rhombohedral Ca<sub>2</sub>MgNi<sub>9</sub> [R-3m, rhombohedral] by r²SCAN -> closest Ni–Ni contact distance 2.37 Å, Mg–Ni nearest-neighbor distance 2.80 Å, Ca–Ni nearest-neighbor distance 2.82 Å
RhTl2Cl6 [R-3] by r2SCAN+rVV10 -> volume per atom 24.4 A^3/atom
tetragonal LaGa<sub>6</sub>Al [P4/mmm, tetragonal] by r²SCAN (remark: metallic, and in good metals electrons carry most of the heat) -> κ<sub>el</sub> at 300 K from the Wiedemann–Franz relation 39 W/(m·K), K/μ 3.25, longitudinal wave velocity 4.06 km s⁻¹, sound velocity v<sub>T</sub> (shear mode) 1.90 km s⁻¹, Debye velocity 2.14 km s⁻¹, Debye temperature 234 K, κ<sub>L</sub>,min 0.59 W/(m·K)
monoclinic VAsO<sub>4</sub> [P2<sub>1</sub>/c, monoclinic] by r²SCAN -> energy above hull (E<sub>hull</sub>) 164 meV/atom, E<sub>coh</sub> 4.96 eV per atom, mass per unit volume 4.53 g/cm³
hexagonal HfZrCTe [P-6m2, hexagonal] by r²SCAN -> heat of formation -1.00 eV per atom
monoclinic Mg<sub>3</sub>Hf<sub>2</sub>ZrN<sub>6</sub> [C2/m, monoclinic] by r²SCAN -> V<sub>zz</sub>(Hf) 4.75 ×10²¹ V/m², EFG asymmetry (Hf) 0.03, absolute value of eQV_zz/h at the hafnium nucleus 387 MHz, highest nuclear quadrupole resonance frequency of hafnium 83.0 MHz, V<sub>zz</sub>(Zr) 2.45 ×10²¹ V/m², EFG asymmetry (Zr) 0.05
LaMg6Zn2 [P4/mmm] by r²SCAN -> unscreened plasma energy of the conduction electrons 5.10 eV, lowest principal unscreened plasma frequency 4.68 eV, lowest plasmon energy 11.39 eV, −ε′/ε″ (633 nm) 0.70, solar-weighted absorptance of an optically thick sample 26 %, luminous transmittance T<sub>lum</sub> for a 10 nm thin film 18 %
monoclinic C<sub>13</sub>H<sub>14</sub>O<sub>3</sub>S<sub>2</sub> [P2<sub>1</sub>, monoclinic] by r2SCAN+rVV10 -> modulus of elasticity in shear 4.0 GPa, E-modulus 10.7 GPa, Poisson ratio (ν) 0.33, mass per unit volume 1.46 g/cm³, bulk modulus B 9.9 GPa, universal anisotropy factor A<sub>U</sub> 0.95
Mn2SnO4 [Pbam] by r2SCAN+U -> magnetization M 0.00 μB/atom; vs observed: Mn2SnO4 (spinel, Fd-3m): saturation moment per atom = 0.0543 μB (magnetisation)
orthorhombic Sr<sub>4</sub>Cu<sub>3</sub>Zn [Pmm2, orthorhombic] by r²SCAN -> mean net atomic charge of Sr from Bader analysis 1.21 e, mean net atomic charge of Cu from Bader analysis -1.23 e, mean net atomic charge of Zn from Bader analysis -1.14 e
tetragonal ZnRuTaO<sub>6</sub> [P4<sub>2</sub>nm, tetragonal] by r²SCAN -> electron band mass 1.90 mₑ
4M-yttrium selenide fluoride by r2SCAN shifted to the HSE06 gap -> refractive index extrapolated to infinite wavelength 2.21, electronic dielectric constant 4.86, refractive index at 589 nm 2.32, optical anisotropy Δn in the long-wavelength limit 0.166, Δn(589 nm) 0.193, Abbe no. 14